DFT results

| Crystal | Theory | Remark | Result |
|---|---|---|---|
| single-layer HfSe2 contacted by VS2 | r2SCAN+rVV10 | - | unrelaxed work of separation 0.274 J/m²; spacing 3.318 Å; work function of the contact 5.685 eV; change of vacuum level on adding the sheet -0.150 eV |
| monoclinic CuNbO3(110) deposited on monoclinic Y2SiO5(10-1) | r2SCAN+rVV10 with HSE06 band edges | - | valence offset (film less substrate) 2.13 eV; conduction offset (film less substrate) -2.19 eV |
| orthorhombic Co2Si(100)/cubic KHgF3(100) Schottky contact | r2SCAN+rVV10 with HSE06 band edges | this method failed a lab check: a barrier's change between two metals on one substrate | electron barrier 0.15 eV; hole barrier 2.01 eV |
| Re(0001)/Nb2O5(110) | r2SCAN+rVV10 with HSE06 band edges | - | electron barrier 0.69 eV |